DFT results

formula, case, method, remark, result
aqueous Ga–P oxidation reaction between Cl₂ and the Ga(OH)₂(H₂O)–PH₂ molecular cluster model of GaP, "with 3 extra water molecules treated explicitly, 1 mol L⁻¹ etchant, oxidation via a multistep mechanism", r2SCAN-D4/SMD//B3LYP-D4, this method missed its lab check; includes the metal's uptake of water; the metal may hold too few waters, "Gibbs energy of the intermediate relative to the separated reactants (with the bond whole and no new group other than water on the metal after the oxidant has split, 25 °C) -228.3 kJ/mol"
neutral Ga–P bond hydrolysis in Ga(OH)₂(H₂O)–PH₂ (GaP cluster model) in water, "hydrolysis in pure water, 6 additional explicit water molecules", LC-ωPBE-D3(BJ)/SMD//B3LYP-D4, this method missed its lab check; includes the metal's uptake of water; the metal may hold too few waters, "ΔG(separated reactants → intermediate) at 25 °C (bond intact, no new groups on the metal other than aqua ligands) -8.6 kJ mol⁻¹"
the aqueous cleavage of the Ti-O bond of Ti(OH)3-OTi(OH)3 (a cluster model of TiO2) by NH3, "3 further explicit waters, etchant at 1 mol/L, a path on which the metal first binds the new group", r2SCAN-D4/SMD//B3LYP-D4, "this method missed its lab check; includes the metal's uptake of water; the metal may hold too few waters; forms with a further bridge, which can be much lower, were left out", "ΔG of the intermediate vs. separated reactants (bond intact, new ligand other than H2O on the metal, 25 °C) 1.8 kJ mol⁻¹; ΔG‡(TS2) with respect to the separated reactants for Ti–O bond scission at 25 °C 36.6 kJ mol⁻¹"